{"compound": "Zr2Pd9Al", "space_group": "P4/mmm", "system": "Hf substituting for Zr, 1 in 4", "method": "DFT-HSE06", "ΔE_sub [eV]": -0.2}
{"compound": "intermetallic Zr₃PdCu₂Al₃", "space_group": "P-62m", "system": "Zn incorporated on the Cu sublattice (Zn_Cu), 1/12 substitution", "method": "DFT-r2SCAN", "ΔE_sub [eV]": -0.2}